{"formula": "spinel cadmium aluminum selenide", "xc": "DFT-r2SCAN", "selenium electric field gradient (EFG) asymmetry parameter": 0.00}
{"formula": "cadmium diarsenide", "sg": "P21/c", "xc": "r²SCAN+rVV10", "per-atom electron population of the occupied Cd(4d) states": 10, "VBM-referenced center of mass of the occupied Cd 4d partial DOS [eV]": -8.92, "per-atom electron population of the occupied As(4s) states": 1.7, "VBM-referenced center of mass of the occupied As 4s partial DOS [eV]": -11.22, "per-atom electron population of the occupied As(4p) states": 3.7, "VBM-referenced center of mass of the occupied As 4p partial DOS [eV]": -3.31}